Computed values

transition-state theory on r2SCAN+rVV10 (no better than guessing on published processes) gives the initial uptake of MoO2Cl2 after the inhibitor 3-hexyne (100 Pa; a layer with a one-molecule gap in each cell wherever it stays) on bare Mo(110) versus AlN(0001), with NH2 on three in four of the top Al atoms and NH3 on the rest (precursor at 10 Pa) (remark: this method missed its lab check on sticking probabilities; first steps on ideal surfaces, not a film's selectivity; the limits are for a further step that takes 1 s or no time; this approach missed its lab check on selectivity; uptake on AlN is rough; uptake on Mo(110) may be too high) a lower limit of log10 of the uptake rate on Mo(110) over that on AlN (250 °C) of 2.1, a lower limit of log10 of the uptake rate on Mo(110) over that on AlN (400 °C) of 2.9, a lower limit of log10 of the uptake rate on Mo(110) over that on AlN (550 °C) of 3.4, a upper limit of log10 of the uptake rate on Mo(110) over that on AlN (250 °C) of 5.4, a upper limit of log10 of the uptake rate on Mo(110) over that on AlN (400 °C) of 5.5 and a upper limit of log10 of the uptake rate on Mo(110) over that on AlN (550 °C) of 5.5.